[r²SCAN+SOC] Sc7Cl12 (R-3), In substituting for Sc (6-fold site), 1 in 14: density of states within about 0.4 eV of the Fermi level = 0.671 states/eV per atom
[HSE06] BaAgCuSb2 (P4/nmm, no. 129) (remark: doubtful: it includes the strain energy of another functional's geometry): formation energy = -0.6 eV per atom